Computed values

Crystal	Space group	System	Method	Remark	Result
SrHgAs₂O₇	P1̄, No. 2	Hg-site Ag (Ag_Hg), 1 in 4	PBEsol	-	total spin moment ms of the cell 1 μB; max. atomic spin moment ms 0.457 μB
K₂NaGaI₄	P2/m, No. 10	neutral vacant I site (Va_I) (next to 2 Ga, 3 K and 1 Na), 32-atom cell	PBEsol	-	total spin moment ms of the cell 1 μB; max. atomic spin moment ms 0.173 μB
NaGaGeO4	I-4	neutral F interstitial, 35-atom cell	r²SCAN	-	total spin moment ms of the cell 1 μB; max. atomic spin moment ms 0.629 μB
Sr2CrNbO6	C2/m	S substituting for O (5-fold site), 1 in 18	r²SCAN	not the ground state	total spin moment ms of the cell 9 μB; max. atomic spin moment ms 2.512 μB
CoNi₂Cu₂Al₅	P4mm, No. 99	Cu-site Zn (Zn_Cu) (next to 8 Al, 5 Cu and 1 Ni), 1 in 8	r²SCAN	doubtful	total spin moment ms of the cell 3.156 μB
SrHgO₂	R3̄m, No. 166	Hg-site Ag (Ag_Hg), 1 in 7	MS1	-	total spin moment ms of the cell 1 μB; max. atomic spin moment ms 0.296 μB
hexagonal InGaO₃	-	Ga-site Ru (Ru_Ga), 1 in 6	AM05	-	total spin moment ms of the cell 3.063 μB; max. atomic spin moment ms 2.191 μB
CaHCl₂	P1̄, No. 2	Cl-site Te (Te_Cl) (site 1 of 2), 1 in 20	SCAN+rVV10	-	total spin moment ms of the cell 1 μB; max. atomic spin moment ms 0.456 μB
LiFeO₃	P1, No. 1	Fe-site Mn (Mn_Fe) (site 2 of 2), 1 in 6	r²SCAN+rVV10	not the ground state	total spin moment ms of the cell 17 μB; max. atomic spin moment ms 2.360 μB
CrPt₆Au	P4/mmm, No. 123	Au-site Ga (Ga_Au), 1 in 4	r²SCAN	doubtful	total spin moment ms of the cell 10.83 μB
Cs₃H₂Br	P3̄m1, No. 164	neutral H self-interstitial (Hᵢ), 24-atom cell	MS0	-	total spin moment ms of the cell 1 μB; max. atomic spin moment ms 0.034 μB
ordered In₀.₆₂₅Ga₀.₃₇₅N	Pm, No. 6	neutral vacant In site (Va_In) (site 2 of 5), 32-atom cell	r²SCAN	-	total spin moment ms of the cell 3 μB; max. atomic spin moment ms 0.686 μB
ordered Cs₀.₂₅Rb₀.₂₅K₀.₅Cl	P2/m, No. 10	neutral vacant Rb site (Va_Rb), 32-atom cell	r²SCAN+rVV10	-	total spin moment ms of the cell 1 μB; max. atomic spin moment ms 0.122 μB
PdIn	Pm-3m	Fe substituting for Pd, 12.5% Fe	PBEsol	doubtful	total spin moment ms of the cell 1.818 μB
K₂YBiS₄	P2/m, No. 10	neutral Y self-interstitial (Yᵢ), 32-atom cell	r²SCAN+D3(BJ)-ATM	-	total spin moment ms of the cell 1 μB; max. atomic spin moment ms 0.300 μB
Sr₂SbBr	R3̄m, No. 166	neutral vacant Sb site (Va_Sb), 28-atom cell	RS-DDH	doubtful	total spin moment ms of the cell 1 μB